{"formula": "Al2 Ba1 Bi2 O12 Pb3", "sg": "I4mm, no. 107", "xc": "PBEsol", "calculated band gap [eV]": 0.00}
{"formula": "Ag1 Ga2 Ti1", "sg": "Fm-3m, no. 225", "xc": "PBE", "volume [Å³ per atom]": 16.8}
{"formula": "ordered Hf0.25Zr0.25Ti0.5O2", "sg": "P-4m2, no. 115", "case": "-0.8% biaxial strain in the (110) plane", "xc": "PBE", "calculated band gap [eV]": 2.28}
{"formula": "3R-molybdenum disulphide", "sg": "R3m, no. 160", "case": "+0.75% biaxial strain in the (0001) plane", "xc": "PBE+D3(BJ)", "strain normal to the (0001) plane [%]": -0.399}
{"formula": "Ni1 Zn1", "sg": "R-3m, no. 166", "case": "started as CuPt type", "xc": "PBEsol", "density of states within about 0.2 eV of the Fermi level [states/eV per atom]": 0.769, "mean Fermi velocity [10⁵ m/s]": 4.151}
{"formula": "ordered Sc0.5Al0.5N", "sg": "P-3m1, no. 164", "case": "+0.75% biaxial strain in the (0001) plane", "xc": "PBE", "calculated band gap [eV]": 0.32}
{"formula": "In1 O3 Sc1", "sg": "R3c, no. 161", "case": "at 20 GPa", "xc": "PBEsol", "change in volume [%]": -9.226}
{"formula": "Ge2 Te5 Y2", "sg": "P3m1, no. 156", "case": "P3m1 order with 36% unlike pairs", "xc": "optB88-vdW", "remark": "doubtful: it includes the strain energy of another functional's geometry", "energy relative to the P-3m1 order with 29% unlike pairs [meV/atom]": 4.792}